clean W(110), reaction MoO2Cl2 → MoO2Cl* + Cl* at a full inhibitor layer of acetic acid (bound by AcOH → C2H3O2* + ½ H2; 7.4 per nm²), less one molecule per cell,, 1.48 nm² supercell by rev-vdW-DF2//r²SCAN+rVV10 (remark: not checked against measurements; an unconfirmed saddle; the inhibitors move aside, over an unknown barrier) => transition-state energy (relative to the separated reactants) 0.60 eV, activation barrier (from the adsorbed state) 1.55 eV